Simulation summary

Compound, Space group, Case, Functional, Result
In3Ga2AlSb6, P2, "Ge_{Ga} center, 1 of 4 replaced", r²SCAN, a 6.382 Å; unit-cell edge length b 6.395 Å; lattice parameter c 10.04 Å; mean distance between the dopant and its 4 nearest neighbours 2.748 Å; relative change in volume per atom 1.253 %
NaBC, P63/mmc, -, r²SCAN, a 2.807 Å; lattice parameter c 8.312 Å